| crystal | symmetry | system | theory | remark | result |
|---|---|---|---|---|---|
| rubidium tantalum vanadium oxide (RbTaV2O8) | Pnma | (100)-oriented surface, outermost layer O, subsurface 2 O | r2SCAN meta-GGA | - | outer atoms move out from slab middle (O) -0.13 Å |
| indium chromium fluoride (In3CrF6) | R-3 | (11-20)-oriented surface, outermost layer In, subsurface In, 4 F, In and F | r2SCAN+U | - | moment within spheres of topmost atoms (Cr) 2.40 μB |
| strontium ytterbium rhenium oxide (Sr2YbReO6) | Fm-3m | (311)-oriented surface, outermost layer Sr (out of SrO2), subsurface O, Yb, O, SrO2 and Re | r2SCAN meta-GGA | - | work function 2.18 eV |
| CaGe4O9 | C2 | O_i | HSE06 hybrid DFT | - | transition level above valence band (+2/+1) 0.39 eV; transition level below conduction band (+2/+1) 4.78 eV; transition level above valence band (+1/0) 2.08 eV; transition level below conduction band (+1/0) 3.08 eV; transition level above valence band (0/-2) 2.67 eV; transition level below conduction band (0/-2) 2.50 eV |
| AgAlGe2O6 | C2/c | V_Ge, atomic chemical potentials pinned by the products of host decomposition | r2SCAN with HSE06 band edges | further charges may be stable | formation energy with Fermi level in mid gap 3.90 eV |
| In2AsP | P-4m2 | As on In's site | r2SCAN+rVV10 with HSE06 band edges | further charges may be stable | transition level above valence band (+2/+1) 0.32 eV; transition level below conduction band (+2/+1) 0.56 eV; transition level above valence band (+1/0) 0.67 eV; transition level below conduction band (+1/0) 0.21 eV |
| Mg2TeSe | Cm | Br on Se's site, site 2a at 0.93 0 0.29 | r2SCAN+rVV10 with HSE06 band edges | - | transition level above valence band (+1/0) 2.95 eV; transition level below conduction band (+1/0) 0.06 eV |
| Sc3Mg4Al intermetallic | Immm | (011)-oriented surface, outermost layer half a plane of Sc, subsurface Mg, Mg, Sc and Al | r2SCAN meta-GGA | - | outer atoms move out from slab middle (Sc) -0.27 Å |
| ordered GaSb0.125As0.875 | F-43m | Cr_Ga, 16e Wyckoff site, (x, y, z) = (0.13, 0.13, 0.13) | r2SCAN with HSE06 band edges | - | unpaired electrons (charge 0) 3; unpaired electrons (charge -1) 4 |
| titanium tin oxide (TiSn9O20) | C2/m | O_i, at the chemical potential limit most favorable to the defect | r2SCAN with HSE06 band edges | - | formation energy with Fermi level at valence band top (charge +2) 2.37 eV; formation energy with Fermi level at valence band top (charge +1) 2.44 eV; formation energy with Fermi level at valence band top (charge 0) 3.32 eV; formation energy with Fermi level at valence band top (charge -1) 6.41 eV; formation energy with Fermi level at valence band top (charge -2) 9.62 eV |
| RhAs3 | Im-3 | (100) surface, ending in As over As and Rh | r2SCAN meta-GGA | - | work function 5.23 eV |
| CaFe2O4-type calcium gallate | - | Ca_Ga + Ga_Ca antisite pair, charge: 0 | r2SCAN meta-GGA | ends as another defect, in which an exchanged atom lies far from the site that it was given | energy to exchange two nearby atoms 2.60 eV |
| HfZrO4 | Pc | F on O's site next to interstitial H, an ordered alloy | PBE0 | - | transition level above valence band (+2/0) 4.19 eV; transition level above valence band (0/-2) 5.46 eV |
| CuNbS3 | Pnma | W on Nb's site | HSE06 hybrid DFT | further charges may be stable | transition level above valence band (+1/0) 0.53 eV; transition level below conduction band (+1/0) 0.48 eV |
| niobium phosphide (NbP) | I41md | isolated Hf solute atom | r2SCAN meta-GGA | it replaces Nb; with a chemical potential of -2.11 eV for the replaced atom | heat of solution from its element -2.22 eV |
| B8 magnesium telluride | - | (10-12)-oriented surface, outermost layer Te, subsurface 2 Mg | r2SCAN+rVV10 | - | surface energy 0.55 J/m2 |
| T′-La2CuO4 | I4/mmm | (001) surface, ending in half a plane of CuO2 over La, from the bulk band edges | r2SCAN meta-GGA | - | electron affinity 5.83 eV |
| HgGa4Sb4Te | R3m | Li_Hg | HSE06 hybrid DFT | - | transition level above valence band (0/-1) 0.02 eV; transition level below conduction band (0/-1) 0.55 eV |
| ScHfCoIr intermetallic | F-43m | (100)-oriented surface, outermost layer half a plane of CoIr, subsurface ScHf | r2SCAN meta-GGA | - | surface energy 2.42 J/m2 |
| lithium barium copper oxide (LiBa2Cu3O6) | Fmmm | (111)-oriented surface, outermost layer half a plane of Cu, subsurface O | r2SCAN meta-GGA | - | surface energy 0.78 J/m2 |
| anti-K2NiF4-type Ba4As2O | - | V_Ba^×, Ba-rich growth conditions, 4c site at fractional coordinates (0, 0.5, 0) | r2SCAN+rVV10 | - | unrelaxed formation energy 5.02 eV; change of net moment 0.0 μB |
| zirconium cobalt ruthenium boride (ZrCoRu2B) | P4/mmm | migration of the ruthenium vacancy, path: the easiest | r2SCAN on a learned potential's paths | - | migration barrier 3.26 eV |
| Fe7Co intermetallic | C2/m | (010)-oriented surface, outermost layer Fe7Co, subsurface Fe7Co | r2SCAN meta-GGA | - | moment within spheres of topmost atoms (Fe) 2.97 μB; moment within spheres of topmost atoms (Co) 1.94 μB |
| ordered In0.25Ga1.75O3 | P-1 | Ga_In, at the chemical potential limit most favorable to the defect | r2SCAN with HSE06 band edges | - | formation energy with Fermi level at valence band top (charge 0) -0.05 eV |